{"compound": "CsCrO3Cl", "space_group": "Pnma", "method": "r2SCAN meta-GGA", "average volume per atom [Å³/atom]": 21.8}